Computed values

Task: estimate the transition-state theory on rev-vdW-DF2 on r²SCAN+rVV10 geometries result for one O atom on free-standing graphene with a four-atom hole (one C and its three neighbours) whose 6 rim atoms each carry one H (remark: not checked against measurements; only between two bound sites, not for getting free; rough, by a factor of ten or more; no tunnelling).
Answer: lg(k_cross/s⁻¹) for the barrier through the sheet (from the landing site, 25 °C) -31.5 and lg(k_cross/s⁻¹) for the barrier through the sheet (from the landing site, 400 °C) -6.5

Task: estimate the transition-state theory on rev-vdW-DF2 on r²SCAN+rVV10 geometries result for a lone H atom on free-standing monolayer h-BN with one B vacancy whose 3 bordering atoms are exchanged for O (remark: not checked against measurements; the atom probably desorbs more easily than it passes; rough, by a factor of ten or more; no tunnelling).
Answer: lg(k_cross/s⁻¹) for the barrier through the sheet (from the landing site, 25 °C) -5.9 and lg(k_cross/s⁻¹) for the barrier through the sheet (from the landing site, 400 °C) 3.5